First-principles data

Crystal; Symmetry; System; Method; Minimum over directions of the phonon-limited resistivity ρ at 300 K (r2SCAN, with SOC correction if any) [uOhm cm]; Resistivity anisotropy ρ_max/ρ_min (r2SCAN, with any spin-orbit correction); Phonon-limited resistivity at 77 K from the Ziman formula (r2SCAN, including any spin-orbit correction) [uOhm cm]; r2SCAN phonon-limited temperature coefficient of resistivity α at 300 K with any correction for spin-orbit coupling [% per K]; r2SCAN Drude scattering time τ of electrons at 300 K, including any SOC correction [fs]; r2SCAN plasma energy including any spin-orbit correction [eV]
Cu3Ga; Pm-3m; spin-orbit: if heavy; DFT-r2SCAN; 4.43; 1.00; 0.75; 0.356; 13.8; 8.96